θ-alumina (#12), V_Al-N_O, charge +1, spin 1/2, on the Al site with 4 O at a mean 1.77 Å and the O site with 3 Al at a mean 1.83 Å, about C1 symmetry, nucleus: Al with 6 O at 1.83 to 2.00 Å, 2.7 Å from the atom with the most spin by DD-PBE0 on HSE06 geometries (remark: the isotropic part lacks core polarization) → ²⁷Al isotropic hyperfine coupling constant 33.4 MHz, b(²⁷Al) = (A∥ − A_iso)/2 3.71 MHz
wurtzite aluminum nitride (#186), Pt_Al center, charge -1, spin 1, about Cs symmetry, nucleus: Al with 4 N at 1.85 to 1.91 Å, 3.03 Å from the atom with the most spin by PBEsol on HSE06 geometries (remark: the isotropic part lacks core polarization) → ²⁷Al isotropic hyperfine coupling constant -3.27 MHz, b(²⁷Al) = (A∥ − A_iso)/2 0.47 MHz